RuZrSb (F4̄3m, #216), Mössbauer hyperfine parameters of 99Ru
functional: r2SCAN
isomeric shift of ruthenium referred to Ru metal: -0.27 mm/s
Ru Mössbauer quadrupole coupling constant e²qQ: 0.00 mm/s

Na2CoCuH6 (P-3m1)
functional: r2SCAN
ΔHf: -0.21 eV atom⁻¹

SnRh₂LaP (P4/nmm, #129)
functional: r2SCAN
450 nm reflectance: 44 %
550 nm reflectance: 44 %
633 nm reflectance: 47 %
650 nm reflectance: 48 %

C₁₆H₁₈Cl₂O₂Sn (P1̄, #2), Mössbauer hyperfine parameters of 119Sn
functional: r2SCAN+rVV10
Sn Mössbauer shift δ (w.r.t. CaSnO₃ or SnO₂): 1.59 mm/s
nuclear quadrupole splitting of Sn: 3.40 mm/s
Vzz at the Sn nucleus: -40.5 ×10²¹ V/m²
quadrupole asymmetry parameter for tin: 0.27

Ba2RhOF6 (Cc)
functional: r2SCAN
elastic stiffness constant C46: 2.5 GPa

La2Pd5Sn (I4mm)
functional: r2SCAN
width of the hyperbolic frequency range: 0.00 eV
interband ε2 averaged over 800–2500 nm: 43

Cu₂RbCsS₂ (P2₁/m, #11)
functional: r2SCAN+rVV10
cell volume per atom: 30.8 Å^3/atom

orthorhombic Co₂Si
functional: r2SCAN
mean Bader atomic volume of cobalt: 10.6 Å^3
mean Bader atomic volume of silicon: 10.1 Å^3